DFT results

- Ba3 Ca1 O9 Ru2 (space group P63/mmc, no. 194), Bi_{Ru}, 1 in 4: DFT-PBEsol (remark: not the ground state) substitution energy E_sub 1.0 eV